Within r2SCAN+rVV10, rhombohedral SrCaZrPbO6 (space group No. 146) (-0.8% strain applied along the [1-100] axis) is found to have a ΔE vs. the undeformed cell of 0.520 meV/atom and a stress along the uniaxial loading direction (positive for tension) of -1.490 GPa. Within LDA, tetragonal NbMoPt6Zn4 (space group No. 139) is found to have a volume per atom of 14.2 A^3/atom. rhombohedral In4AlN2As3 (space group No. 160) was studied in SevenNet-l3i5 (machine-learned potential), where its Voigt–Reuss–Hill shear modulus equals 21.11 GPa, its Young's modulus E in the Hill approximation equals 57.12 GPa, its second-order elastic constant C11 equals 91.29 GPa, its second-order elastic constant C12 equals 50.87 GPa, its second-order elastic constant C13 equals 43.47 GPa and its second-order elastic constant C33 equals 130.3 GPa. trigonal WAlC2 (space group No. 156) was studied in r2SCAN, where its volume per atom equals 12.6 A^3/atom. Lu3As2S (space group P-3m1) was studied in WC, where its electronic density of states near the Fermi level (within about 0.2 eV) equals 0.242 states/eV per atom. Within r2SCAN, blue gold (AuIn2) (-0.75% strain applied along the [110] axis) is found to have an electronic density of states near the Fermi level (within about 0.2 eV) of 0.331 states/eV per atom, a Fermi velocity averaged over the Fermi surface of 12.10 10⁵ m/s, a ΔE vs. the undeformed cell of 0.047 meV/atom and a stress along the uniaxial loading direction (positive for tension) of -0.268 GPa. Within r2SCAN, hexagonal Au3Cu2In (space group No. 187) (remark: doubtful) is found to have an electronic density of states near the Fermi level (within about 0.2 eV) of 0.245 states/eV per atom. Within PBEsol, MgTa2O6 (space group P42/mnm) (+1.5% biaxial strain in the (001) plane) is found to have a ΔE vs. the undeformed cell of 5.297 meV/atom and an average in-plane normal stress (+ tensile, − compressive) of 4.878 GPa. rhombohedral Al7P3AsSb3 (space group No. 160) was studied in PET-MAD-S 1.6+D3(BJ) (machine-learned potential), where its heat of formation equals -0.41 eV per atom. Within r2SCAN, FeTaTe3 (space group P21/m) is found to have a calculated Eg of 0.00 eV. rhombohedral ordered Ga0.75Al0.25As0.5Sb0.5 (space group No. 160) (-1% strain applied along the [1-100] axis) was studied in MACE-MPA-0 (machine-learned potential), where its volume per atom equals 26.7 A^3/atom. rhombohedral RuAlCl6 (space group No. 166) (+1% strain applied along the [0001] axis) was studied in r2SCAN+rVV10 (remark: not the ground state), where its mean transverse strain ε_trans equals -0.224 %.